crystal; symmetry; theory; mean atomic volume [Å3/atom]
tetragonal Ru4GeP; P4mm, #99; PET-OMat-S (machine-learned potential); 14.3